DFT results

At the PBEsol+D3(BJ) level, C20H8S2 (P21/c, No. 14) shows a calculated VBM–CBM gap of 2.09 eV.